mBEEF gives Ag3TeSe4 (Pm-3m) (C2/m order with 50% unlike pairs) (remark: doubtful: it includes the strain energy of another functional's geometry) an energy measured from that of the C2/m ordering with an unlike-pair fraction of 42% of -8.803 meV atom⁻¹.

PET-MAD-S 1.6 (machine-learned potential) predicts that Pb3 S4 Sn1 (Cmmm, no. 65) has an energy measured from that of the C2/m ordering with an unlike-pair fraction of 42% of 0.599 meV atom⁻¹.